Simulation summary

- (001)-oriented monoclinic P21/c HfO2 between two Ta-ended TaN(111) electrodes, short-circuited, 8 cation planes thick, clamped to the polar phase's lattice, twofold axis a along the polar phase's long axis, rock-salt TaN strained to fit the film, abrupt single-domain model, at the narrower of its two interfaces: r²SCAN+rVV10 (remark: not checked against measurements; the film reconstructed here) interface distance d from the film's terminal cations to the electrode's first atomic layer 2.59 Å, intralayer buckling of the electrode's 1st layer 0.45 Å, net Bader charge on the half of the electrode adjacent to the interface 3.81 e/nm², Bader atomic charge averaged over the film's outermost O atoms -1.33 e, largest outward offset of the film's O from its terminal cation layer 1.38 Å
- a shorted capacitor of tetragonal (P4mm) PbZr0.5Ti0.5O3 (001) between LaO-ended LaNiO3(001) electrodes, 17 cation planes thick, ending in (Zr,Ti)O2, ordered alloy, cubic perovskite LaNiO3 strained to fit the film, abrupt single-domain model, at the interface that the polarization points toward: r²SCAN+rVV10 (remark: not checked against measurements; the electrode is strained by up to 5.1%) interface distance d from the film's terminal cations to the electrode's first atomic layer 2.19 Å, intralayer buckling of the electrode's 1st layer 0.69 Å, net Bader charge on the half of the electrode adjacent to the interface -0.25 e/nm², Bader atomic charge averaged over the film's outermost O atoms -1.32 e, largest outward offset of the film's O from its terminal cation layer -0.25 Å
- zero-bias junction of FE Hf0.5Zr0.5O2(001) (Pca2_1) with O-terminated RuO2(100) on both sides, 8 cation planes thick, ordered alloy, rutile RuO2 strained to fit the film, abrupt single-domain model, polarization counted from cubic fluorite, with 1/2 H added for each outermost cation at its top interface, polarized away from the top interface, at the interface that the polarization points toward: r²SCAN+rVV10 (remark: not checked against measurements; the film reconstructed here) interface distance d from the film's terminal cations to the electrode's first atomic layer 1.48 Å, intralayer buckling of the electrode's 1st layer 0.53 Å, net Bader charge on the half of the electrode adjacent to the interface -2.38 e/nm², Bader atomic charge averaged over the film's outermost O atoms -1.15 e, largest outward offset of the film's O from its terminal cation layer 1.26 Å
- a shorted capacitor of polar (Pca21) Hf0.5Zr0.5O2 (111) between Rh(111) electrodes, 6 cation planes thick, ordered alloy, fcc Rh strained to fit the film, abrupt single-domain model, polarization counted from cubic fluorite, with 1/2 F added for each outermost cation at its top interface, polarized away from the top interface, at the interface that the polarization points toward: r²SCAN+rVV10 (remark: not checked against measurements) interface distance d from the film's terminal cations to the electrode's first atomic layer 2.74 Å, intralayer buckling of the electrode's 1st layer 0.19 Å, net Bader charge on the half of the electrode adjacent to the interface -1.13 e/nm², Bader atomic charge averaged over the film's outermost O atoms -1.25 e, largest outward offset of the film's O from its terminal cation layer 0.78 Å
- tetragonal PbTiO3 (001) (space group P4mm) grown on SrO-terminated SrRuO3(001) and capped by SrO-terminated SrMoO3(001), in short circuit, 17 cation planes thick, ending in TiO2, cubic perovskite SrRuO3 and cubic perovskite SrMoO3 strained to fit the film, abrupt single-domain model, polarized away from the top interface, reached by spontaneous reversal from the opposite polarity, at the interface that the polarization points away from: r²SCAN+rVV10 (remark: not checked against measurements) interface distance d from the film's terminal cations to the electrode's first atomic layer 2.09 Å, intralayer buckling of the electrode's 1st layer 0.33 Å, net Bader charge on the half of the electrode adjacent to the interface 3.23 e/nm², Bader atomic charge averaged over the film's outermost O atoms -1.29 e, largest outward offset of the film's O from its terminal cation layer 0.28 Å
- ferroelectric orthorhombic (Pca2_1) Hf0.5Zr0.5O2(111) sandwiched between short-circuited Ir(111) electrodes, 6 cation planes thick, ordered alloy, fcc Ir strained to fit the film, abrupt single-domain model, polarization counted from cubic fluorite, with 1/2 F added for each outermost cation at its top interface, polarized away from the top interface, at the interface that the polarization points toward: r²SCAN+rVV10 (remark: not checked against measurements) interface distance d from the film's terminal cations to the electrode's first atomic layer 2.78 Å, intralayer buckling of the electrode's 1st layer 0.16 Å, net Bader charge on the half of the electrode adjacent to the interface -1.32 e/nm², Bader atomic charge averaged over the film's outermost O atoms -1.24 e, largest outward offset of the film's O from its terminal cation layer 0.79 Å
- wurtzite-phase Al0.67Sc0.33N (0001) layer between two grounded Ti-terminated TiN (111) contacts, 8 cation planes thick, ordered alloy with zigzag chains of the rarer cation, rock-salt TiN strained to fit the film, single domain, with Ga in place of all the outermost cations at its top interface, polarized toward the top interface, at the interface that the polarization points toward: r²SCAN+rVV10 (remark: not checked against measurements; the electrode is strained by up to 5.6%; an interface reacted; the film reconstructed here) interface distance d from the film's terminal cations to the electrode's first atomic layer 2.45 Å, intralayer buckling of the electrode's 1st layer 0.02 Å, net Bader charge on the half of the electrode adjacent to the interface 11.50 e/nm², Bader atomic charge averaged over the film's outermost N atoms -1.68 e, largest outward offset of the film's N from its terminal cation layer 1.16 Å
- a shorted capacitor of tetragonal (P4mm) BaTiO3 (001) between Pt(001) electrodes, 17 cation planes thick, ending in TiO2, fcc Pt strained to fit the film, abrupt single-domain model, with Hf in place of all the outermost cations at its top interface, polarized toward the top interface, reached by spontaneous reversal from the opposite polarity, at the interface that the polarization points away from: r²SCAN+rVV10 (remark: not checked against measurements) interface distance d from the film's terminal cations to the electrode's first atomic layer 2.17 Å, intralayer buckling of the electrode's 1st layer 0.00 Å, net Bader charge on the half of the electrode adjacent to the interface 0.53 e/nm², Bader atomic charge averaged over the film's outermost O atoms -1.14 e, largest outward offset of the film's O from its terminal cation layer 0.06 Å